Calculated properties

Zr2TiN (P63/mmc) by PET-OMAD-S (machine-learned potential) => elastic constant C44 46.62 GPa, Poisson's ratio (Hill average) 0.283, longitudinal speed of sound in a polycrystal 5.819 km/s, transverse speed of sound in a polycrystal 3.203 km/s, elastic Debye temperature 418.7 K